MgCN2, (11-20) film, about 8 Å thick, with Cd for the outermost Mg by HISS+SOC => calculated direct band gap 4.444 eV
USb$_2$O$_6$ (C2/m), two-dimensional crystal, thickness 1 layer by HISS => ionization energy 7.36 eV
YScCu (P4/nmm), neutral Y-on-Sc antisite, 24-atom cell by BLYP => DOS within ~0.4 eV of E$_F$ 1.130 states/eV per atom
CrTa$_2$NbC$_4$ (R3m), point defect $\mathrm{Sn_{Nb}}$, 1 in every 4 substituted by PBEsol => ΔE$_{sub}$ 5.76 eV